Q: What does PET-OMat-S (machine-learned potential) give for Se3Sr2 (I4_1md, #109) (at 1 GPa) (remark: without LO-TO splitting)?
A: The ω_max(Γ) is 226 1/cm.

Task: estimate the GGA-PBEsol result for AlGeSiTi2 (Imm2, #44) (remark: without LO-TO splitting).
Answer: ω_max(Γ) 455 1/cm

Q: What does r2SCAN meta-GGA give for DyIrSi3 (I4mm) (remark: without LO-TO splitting)?
A: The ω_max(Γ) is 417 1/cm.

Task: estimate the GGA-PBEsol result for Au9LiPd2 (P-3m1, #164) (remark: without LO-TO splitting).
Answer: ω_max(Γ) 299 1/cm

Q: What does GGA-PBEsol give for Cd4Pb2SSe5 (P3m1) (remark: without LO-TO splitting)?
A: The ω_max(Γ) is 208 1/cm.

Task: estimate the GGA-PBEsol result for Hg2MgS3 (P3m1, #156) (remark: without LO-TO splitting).
Answer: ω_max(Γ) 353 1/cm

Q: What does DFT-LDA give for rock salt PbSe ((110) plane strained biaxially by +1.2%) (remark: without LO-TO splitting)?
A: The ω_max(Γ) is 57 1/cm.
When unstrained PbSe (Fm-3m) is measured, the zone-centre TO phonon is 5.4 meV (far-infrared reflection).

Task: estimate the r2SCAN meta-GGA result for InNaSe2 (I-42d, #122) (lattice parameters set to NaGaSe2 values) (remark: without LO-TO splitting).
Answer: ω_max(Γ) 258 1/cm